First-principles data

DD-PBE0 on HSE06 geometries gives the Au_Si-Ga_Si complex in Si (charge +1, spin 1/2, about Cs symmetry) a summed spin population Σρ(Au) of 0.14 electrons, a summed spin population Σρ(Ga) of 0.01 electrons and a summed spin population Σρ(Si) of 0.84 electrons.